Relaxed structures from a DFT study of the aqueous equilibrium [Pb(C3H2O4)(H2O)3] + C3H2O4²⁻ ⇌ [Pb(C3H2O4)2(H2O)]²⁻ + 2 H2O; ligand, in any protonation state: malonate

They can include metastable forms and fragments. Learned potentials proposed many of the starting structures.

A dissolved species (6 C, 4 H, 8 O and 1 Pb atoms, charge -2, singlet), relaxed in B3LYP-D4 in a continuum of water:
19
pbc="F F F"
Pb 0.081 -1.59 1.7
O 1.729 -0.869 0.143
C 2.161 0.313 -0.103
O 3.171 0.532 -0.802
C 1.388 1.502 0.47
C 1.37 1.564 2.003
O 0.885 0.566 2.635
O 1.814 2.59 2.562
H 0.342 1.406 0.139
H 1.804 2.433 0.071
O -0.782 -2.706 -0.346
C -1.35 -2.168 -1.355
O -1.83 -2.818 -2.309
C -1.429 -0.636 -1.401
C -2.167 -0.011 -0.216
O -1.669 -0.159 0.957
O -3.213 0.634 -0.429
H -0.395 -0.259 -1.385
H -1.909 -0.323 -2.334

A dissolved species (6 C, 8 H, 10 O and 1 Pb atoms, charge -2, singlet), relaxed in B3LYP-D4 in a continuum of water:
25
pbc="F F F"
Pb -1.427 1.163 -0.751
O -1.118 -0.905 -1.917
C -0.694 -2.077 -1.607
O -0.123 -2.829 -2.422
C -0.959 -2.575 -0.185
C -2.417 -3.06 -0.069
O -2.694 -4.19 -0.537
O -3.262 -2.282 0.475
H -0.29 -3.417 0.029
H -0.774 -1.762 0.526
O 0.176 2.545 1.12
C 0.916 1.534 1.034
O 0.532 0.458 0.458
C 2.337 1.584 1.547
C 3.34 2.021 0.456
O 4.531 2.172 0.823
O 2.922 2.198 -0.726
H 2.65 0.591 1.903
H 2.417 2.291 2.385
O 0.682 1.919 -2.19
O -2.548 0.083 1.31
H 1.479 2.019 -1.601
H 0.528 2.801 -2.562
H -2.83 -0.84 1.006
H -3.373 0.558 1.495

A dissolved species (6 C, 6 H, 9 O and 1 Pb atoms, charge -2, singlet), relaxed in B3LYP-D4 in a continuum of water:
22
pbc="F F F"
Pb 0.878 -0.312 1.95
O 0.009 -2.764 -1.718
C 0.462 -2.133 -2.717
O 0.291 -2.473 -3.914
C 1.286 -0.848 -2.482
C 1.515 -0.56 -1.014
O 2.547 -0.977 -0.441
O 0.585 0.073 -0.397
H 0.739 -0.018 -2.953
H 2.247 -0.963 -3.003
O 0.832 2.125 2.126
C -0.129 2.924 1.848
O -0.114 4.141 2.128
C -1.348 2.354 1.113
C -2.081 1.244 1.87
O -1.449 0.153 2.112
O -3.266 1.428 2.209
H -0.983 1.921 0.168
H -2.05 3.164 0.891
O -0.202 -2.568 0.959
H -0.078 -2.591 -0.029
H 0.31 -3.32 1.293

A dissolved species (6 C, 4 H, 8 O and 1 Pb atoms, charge -2, singlet), relaxed in B3LYP-D4 in a continuum of water:
19
pbc="F F F"
Pb -1.143 -1.865 -0.797
O 1.034 -1.729 -1.989
C 2.103 -1.146 -1.607
O 3.18 -1.188 -2.241
C 2.052 -0.333 -0.307
C 1.64 -1.146 0.922
O 0.46 -1.649 0.95
O 2.453 -1.278 1.858
H 1.299 0.457 -0.45
H 3.027 0.131 -0.126
O -1.2 0.417 -1.469
C -1.429 1.474 -0.779
O -1.632 2.589 -1.3
C -1.43 1.36 0.746
C -2.531 0.452 1.308
O -2.553 -0.767 0.928
O -3.346 0.939 2.122
H -1.52 2.359 1.184
H -0.464 0.922 1.046

A dissolved species with 12 outer waters (6 C, 28 H, 20 O and 1 Pb atoms, charge -2, singlet), relaxed in B3LYP-D4 in a continuum of water:
55
pbc="F F F"
Pb -0.761 -2.126 -0.555
O 1.456 -1.99 -1.67
C 2.464 -1.287 -1.364
O 3.509 -1.24 -2.065
C 2.414 -0.428 -0.098
C 1.97 -1.192 1.143
O 0.754 -1.58 1.219
O 2.803 -1.402 2.055
H 1.675 0.366 -0.287
H 3.391 0.03 0.077
O -0.832 0.118 -1.426
C -1.098 1.214 -0.829
O -1.287 2.289 -1.445
C -1.164 1.226 0.693
C -2.268 0.354 1.288
O -2.34 -0.86 0.925
O -3.043 0.872 2.132
H -1.264 2.253 1.052
H -0.213 0.811 1.063
O -3.104 -2.677 2.845
H -2.905 -2.096 2.074
H -3.679 -2.098 3.39
O -2.516 4.486 -0.228
H -2.82 4.171 0.652
H -2.068 3.708 -0.629
O 2.057 -3.093 4.15
H 2.37 -2.517 3.415
H 1.099 -2.893 4.173
O 3.565 -2.747 -4.351
H 3.536 -2.205 -3.523
H 4.472 -2.651 -4.675
O -1.865 1.304 -5.698
H -1.31 1.869 -5.102
H -2.693 1.794 -5.809
O -3.366 3.571 2.303
H -4.319 3.697 2.42
H -3.244 2.589 2.258
O 5.73 0.269 -1.547
H 4.911 -0.26 -1.711
H 5.981 0.605 -2.419
O -4.564 -0.525 3.929
H -4.264 -0.212 4.796
H -4.03 -0.008 3.274
O -0.494 -1.986 3.678
H -0.082 -1.819 2.801
H -1.402 -2.3 3.469
O -2.125 -0.733 -3.773
H -2.074 -0.047 -4.474
H -1.657 -0.339 -3.008
O -0.276 2.643 -3.941
H -0.221 3.605 -4.04
H -0.659 2.497 -3.038
O 5.489 -0.865 1.834
H 5.842 -1.125 2.697
H 4.519 -1.038 1.901

A dissolved species with 12 outer waters (6 C, 30 H, 21 O and 1 Pb atoms, charge -2, singlet), relaxed in B3LYP-D4 in a continuum of water:
58
pbc="F F F"
Pb 1.072 1.233 1.939
O 0.066 -2.133 -0.914
C 0.001 -1.64 -2.081
O -0.498 -2.232 -3.072
C 0.588 -0.246 -2.329
C 1.099 0.405 -1.061
O 2.316 0.333 -0.764
O 0.238 0.976 -0.31
H -0.197 0.375 -2.784
H 1.402 -0.355 -3.059
O 0.802 3.62 1.471
C -0.266 4.311 1.298
O -0.297 5.553 1.375
C -1.548 3.561 0.937
C -2.047 2.523 1.937
O -1.221 1.705 2.466
O -3.277 2.477 2.179
H -1.347 3.004 0.007
H -2.349 4.281 0.74
O 0.366 -1.339 1.693
H 0.235 -1.541 0.736
H 1.181 -1.84 1.947
O 3.366 4.371 1.172
H 3.706 4.692 2.021
H 2.401 4.199 1.33
O -5.168 3.975 0.87
H -5.998 3.522 1.077
H -4.473 3.446 1.333
O 3.971 -1.53 -1.834
H 3.392 -0.8 -1.499
H 4.852 -1.333 -1.483
O -0.984 -4.482 0.014
H -0.223 -4.956 0.381
H -0.609 -3.632 -0.327
O -1.383 -4.844 -2.787
H -1.073 -3.917 -2.926
H -1.31 -4.944 -1.816
O -3.952 -0.199 1.55
H -3.284 -0.637 2.124
H -3.893 0.738 1.834
O 2.674 -2.742 2.17
H 2.726 -3.034 1.222
H 3.409 -2.119 2.281
O -2.471 0.343 -0.813
H -2.936 0.13 0.025
H -1.551 0.568 -0.561
O 2.545 -3.465 -0.455
H 1.652 -3.097 -0.619
H 3.137 -2.849 -0.95
O -1.842 -0.876 3.268
H -1.715 0.095 3.174
H -1.089 -1.225 2.738
O -0.568 -1.069 -5.544
H -0.542 -1.487 -4.648
H -0.986 -1.732 -6.113
O 4.326 1.804 0.559
H 3.987 2.702 0.773
H 3.585 1.351 0.108

A dissolved species with 12 outer waters (6 C, 32 H, 22 O and 1 Pb atoms, charge -2, singlet), relaxed in B3LYP-D4 in a continuum of water:
61
pbc="F F F"
Pb 0.651 -1.132 2.898
O -0.508 -2.087 -1.156
C -0.014 -0.976 -1.527
O -0.709 -0.009 -1.934
C 1.504 -0.829 -1.47
C 2.008 -0.756 -0.034
O 3.117 -1.269 0.261
O 1.26 -0.153 0.8
H 1.812 0.099 -1.974
H 1.982 -1.677 -1.978
O 0.1 1.29 3.222
C -0.458 2.036 2.357
O -0.216 3.267 2.254
C -1.445 1.464 1.344
C -2.161 0.147 1.598
O -1.578 -0.821 2.182
O -3.331 0.03 1.149
H -0.862 1.31 0.419
H -2.188 2.236 1.108
O 0.187 -3.127 1.32
H -0.094 -2.764 0.447
H 1.058 -3.547 1.134
O 4.023 -0.558 2.747
H 3.944 -1.347 3.303
H 3.679 -0.835 1.859
O -3.186 -2.285 -0.492
H -2.247 -2.195 -0.785
H -3.294 -1.581 0.182
O 3.092 4.403 0.212
H 2.919 4.303 1.186
H 3.45 5.297 0.111
O -4.458 1.461 -0.862
H -5.257 1.88 -0.508
H -4.029 1.027 -0.08
O 0.353 4.193 -0.334
H 1.322 4.314 -0.213
H 0.046 3.87 0.542
O 0.227 2.5 -2.551
H -0.067 1.597 -2.288
H 0.231 3.032 -1.723
O -4.782 -0.918 -2.301
H -4.777 -0.045 -1.845
H -4.26 -1.493 -1.689
O 0.996 -4.388 -1.79
H 0.453 -3.59 -1.608
H 1.651 -4.383 -1.065
O 2.777 1.607 4.009
H 3.189 0.853 3.528
H 1.819 1.547 3.801
O -1.668 -3.185 -4.362
H -2.029 -3.452 -5.22
H -2.007 -2.265 -4.225
O 2.369 4.082 2.807
H 2.736 3.265 3.214
H 1.42 3.843 2.669
O -2.544 -0.617 -3.894
H -3.403 -0.71 -3.416
H -1.911 -0.366 -3.181
O 2.697 -4.004 0.483
H 3.372 -4.503 0.966
H 3.041 -3.087 0.394
